r²SCAN with spin–orbit coupling run on C13H20ClN3O2 [P-1, triclinic] finished: spin splitting of the valence band = 0.00 meV, k-linear spin-splitting coefficient of the valence band = 0.00 eV Å, conduction-band spin splitting Δ_c = 0.00 meV, spin-splitting coefficient α for conduction electrons = 0.00 eV Å
r²SCAN+rVV10 run on InSnO2F [P4mm] finished: EFG tensor eigenvalue V_zz for In = 9.33 ×10²¹ V/m², (V_xx − V_yy)/V_zz at the In site = 0.00, In quadrupolar coupling constant C_Q (absolute value) = 174 MHz, highest In NQR frequency = 29.0 MHz, EFG tensor eigenvalue V_zz for Sn = -14.9 ×10²¹ V/m², (V_xx − V_yy)/V_zz at the Sn site = 0.00